First-principles data

Calculations on Ni₂GeSi (P2₁/m) with r2SCAN yield a total magnetic moment per atom of 0.00 μ_B/atom. With HSEsol, we obtain for CaSi₂Se₅ (Cmce) a total magnetic moment per atom of 0.00 μ_B/atom. Calculations on ZnV₂O₆ (Pbcn) with r²SCAN+rVV10 yield a total magnetic moment per atom of 0.00 μ_B/atom. Calculations on LiGeSi₃As₄ (Pbam) with r²SCAN+rVV10 yield a total magnetic moment per atom of 0.00 μ_B/atom. Calculations on La₃AlTe₆ (P2₁2₁2) with r2SCAN yield a total magnetic moment per atom of 0.00 μ_B/atom. Calculations on 1T-PtSe₂ (P-3m1) with r²SCAN+rVV10 yield a total magnetic moment per atom of 0.00 μ_B/atom. With r2SCAN, we obtain for La3Al5SiO14 (P3) a total magnetic moment per atom of 0.00 μ_B/atom. Calculations on NiRh2 (Immm) with r2SCAN yield a total magnetic moment per atom of 0.57 μ_B/atom. With HSE06, we obtain for Lu₂TeSIBr (P2₁/m) a total magnetic moment per atom of 0.00 μ_B/atom. Calculations on Y₃AlO₆ (R-3) with r²SCANh yield a total magnetic moment per atom of 0.00 μ_B/atom. Calculations on Nb₅WOs₂ (P3₁21) with r2SCAN yield a total magnetic moment per atom of 0.00 μ_B/atom. With r²SCAN+rVV10, we obtain for NaTbMgZr₂B₅ (P-3) (remark: 4f moments left out) a total magnetic moment per atom of 0.00 μ_B/atom. Calculations on NaMgScGe₂Se₆ (P312) with r²SCAN+rVV10 yield a total magnetic moment per atom of 0.00 μ_B/atom. With r2SCAN, we obtain for V₂Tc₂Si (I4/mmm) a total magnetic moment per atom of 0.00 μ_B/atom. With r2SCAN, we obtain for Li₄MoO₅ (P-1) a total magnetic moment per atom of 0.00 μ_B/atom. With r2SCAN, we obtain for K₂LiVO₄ (C2/m) a total magnetic moment per atom of 0.00 μ_B/atom. With r²SCAN+U, we obtain for FeAl₂O₄ (I4₁/amd) a total magnetic moment per atom of 0.00 μ_B/atom. Calculations on Mn₄Al₃ (C2/m) with r2SCAN yield a total magnetic moment per atom of 0.00 μ_B/atom. With r²SCAN+rVV10, we obtain for Mg₄MnTe₅ (I-4) (remark: the magnetic order is undecided) a total magnetic moment per atom of 0.50 μ_B/atom. With r2SCAN, we obtain for Ti₄Ge₃Si (P2₁/m) a total magnetic moment per atom of 0.00 μ_B/atom. Calculations on Ba₃Ir₂O₇ (I4/mmm) with r2SCAN yield a total magnetic moment per atom of 0.00 μ_B/atom. Calculations on MgHg₂ (R3m) with vdW-DF-cx yield a total magnetic moment per atom of 0.00 μ_B/atom. With r²SCAN+rVV10, we obtain for Cd₃Al₂Sn₃As₈ (I-43m) a total magnetic moment per atom of 0.00 μ_B/atom. Calculations on CsRbHf₄Zr₄N₁₀ (Pm) with r2SCAN yield a total magnetic moment per atom of 0.00 μ_B/atom.